According to r²SCAN, Hf_Zr in tetragonal Mg2ZrPt3 [P4/mmm] (1 in 4) (remark: doubtful) has a ΔE_sub of -0.1 eV.
According to LDA, Te substituting for As in CaCuAs [P63/mmc] (1 in 8) has a ΔE_sub of 0.7 eV.
At the BEEF-vdW level, Ga_Ge (next to 1 C) in orthorhombic ordered Ge2.5Si4.5C [Pmm2] (1 in 20) (remark: doubtful: it includes the strain energy of another functional's geometry) shows a ΔE_sub of 0.2 eV.
According to HSE06, Ge substituting for P (site 4 of 6) in AlB2P3 [P3m1] (1 in 18) has a ΔE_sub of 2.1 eV.
According to r2SCAN+SOC, Hg_In (3-fold site) in orthorhombic IrIn3 [Cmcm] (1 in 18) (remark: doubtful: it includes the strain energy of another functional's geometry) has a ΔE_sub of 0.5 eV.
According to GGA-PBEsol, Co_Al in B20 PtAl [P213] (1 in 16) has a ΔE_sub of 2.7 eV.
At the MACE-MPA-0 (machine-learned potential) level, Ge substituting for Al in Hf3AlN2 [P63/mmc] (1 in 8) shows a ΔE_sub of 0.0 eV.
At the GGA-PBEsol level, Te_P in orthorhombic MnFe4B2P [Fmmm] (1 in 4) shows a ΔE_sub of 3.5 eV.
According to r2SCAN+rVV10, Fe substituting for Co in Co4PdSe8 [I-4m2] (1 in 8) (remark: doubtful: it includes the strain energy of another functional's geometry) has a ΔE_sub of 0.2 eV.
According to mBEEF, Co substituting for Fe (site 3 of 3) in W2Fe3Al2 [R3m] (1 in 12) (remark: doubtful: it includes the strain energy of another functional's geometry) has a ΔE_sub of 0.0 eV.
At the HSE06+D3(BJ) level, Te substituting for Se in beta-InSe [P63/mmc] (1 in 16) (remark: doubtful: it includes the strain energy of another functional's geometry) shows a ΔE_sub of 0.6 eV.
At the r²SCAN level, substitutional vanadium on the Ta site (13-fold site) in tetragonal Ta3Mn [P4/mmm] (1 in 24) shows a ΔE_sub of 0.3 eV.
At the PET-OMat-S (machine-learned potential) level, Mn_Co in orthorhombic LaCoPdSb2 [Cmme] (1 in 6) shows a ΔE_sub of 0.6 eV.
According to PET-OMAD-S (machine-learned potential), Zn_Bi (next to 3 S) in trigonal Bi3Te2S [P-3m1] (1 in 18) (remark: doubtful: it includes the strain energy of another functional's geometry) has a ΔE_sub of 0.0 eV.
At the GGA-PBEsol level, Fe_Al in Heusler TiNi2Al (1 in 8) shows a ΔE_sub of 2.0 eV.
According to HSE06, Ti substituting for Nb in NbW3 [P42/mmc] (1 in 8) has a ΔE_sub of 0.0 eV.
At the GGA-PBEsol level, Sr_Ca in tetragonal Ba2CaMg3 [P4/mmm] (1 in 4) shows a ΔE_sub of 0.0 eV.
At the GGA-PBEsol level, Sn_Al (site 4 of 4) in trigonal WMoPtAl9 [P312] (1 in 27) shows a ΔE_sub of 1.0 eV.
At the GGA-PBEsol level, Mn_Ru in rhombohedral Ru2FeAl [R-3m] (1 in 16) shows a ΔE_sub of 0.4 eV.
At the GGA-PBEsol level, Pb_Al in rhombohedral ScIn2AlN4 [R3m] (1 in 4) shows a ΔE_sub of 5.6 eV.
At the r²SCAN level, Ni_Au in tetragonal Au2Cu3 [P4/m] (1 in 12) shows a ΔE_sub of 0.3 eV.
At the PET-OMat-S (machine-learned potential) level, Bi_Si in tetragonal Mg2SiTe4 [I-42m] (1 in 8) shows a ΔE_sub of 0.6 eV.
At the HSE06 level, Ge_Ga (next to 1 As and 3 Sb) in monoclinic In5Ga2As3Sb4 [Cm] (1 in 6) (remark: doubtful: it includes the strain energy of another functional's geometry) shows a ΔE_sub of 1.2 eV.
According to LDA, Pt substituting for Ni in δ-Al3Ni2 [P-3m1] (1 in 12) (remark: doubtful: it includes the strain energy of another functional's geometry) has a ΔE_sub of -0.8 eV.
According to HSE06, Sb substituting for Mo (3-fold site) in MoReS3Te [Pm] (1 in 4) (remark: doubtful: it includes the strain energy of another functional's geometry) has a ΔE_sub of 3.5 eV.
At the r²SCAN level, Si_Ga (site 1 of 3) in monoclinic In3Ga3Al2Sb8 [Cm] (1 in 9) (remark: doubtful) shows a ΔE_sub of 1.3 eV.
According to HSE06, Ga substituting for Sn in Cu2HgSnSSe3 [Cm] (1 in 4) has a ΔE_sub of -0.2 eV.
According to r2SCAN+SOC, Nb_Ti in L12 TiPt3 [Pm-3m] (1 in 8) (remark: doubtful: it includes the strain energy of another functional's geometry) has a ΔE_sub of 1.4 eV.
According to HSE06, Te substituting for P (site 2 of 4) in Ga3Al4P4As3 [R3m] (1 in 12) (remark: doubtful: it includes the strain energy of another functional's geometry) has a ΔE_sub of 1.6 eV.
According to r²SCAN, Ru_Rh in triclinic Sr5RhAg2 [P-1] (1 in 4) has a ΔE_sub of 2.0 eV.
At the r²SCAN level, As_Se (site 2 of 7) in trigonal Hf2Zr2SSe7 [P3m1] (1 in 28) (remark: doubtful: it includes the strain energy of another functional's geometry) shows a ΔE_sub of 2.4 eV.
According to r²SCAN, K_Sr in tetragonal SrTiO3 (1 in 8) has a ΔE_sub of 4.8 eV.